Calculated properties

compound  system  functional  remark  result
gaseous TiCp2Cl2  name: dichlorobis(cyclopentadienyl)titanium  G0W0@ωB97X-D3(BJ)//ωB97X-D3(BJ)  not checked against measurements  binding energy of occupied level 19 counted down from the HOMO, degenerate levels counted once 27.6 eV
gaseous IrOBr4  name: tetrabromooxoiridium  G0W0@ωB97X-D3(BJ)//ωB97X-D3(BJ)  not checked against measurements  binding energy of occupied level 19 counted down from the HOMO, degenerate levels counted once 16.5 eV; binding energy of occupied level 20 counted down from the HOMO, degenerate levels counted once 16.8 eV; binding energy of occupied level 21 counted down from the HOMO, degenerate levels counted once 23.7 eV; binding energy of occupied level 22 counted down from the HOMO, degenerate levels counted once 25.2 eV; binding energy of occupied level 23 counted down from the HOMO, degenerate levels counted once 30.2 eV; binding energy of occupied level 24 counted down from the HOMO, degenerate levels counted once 31.3 eV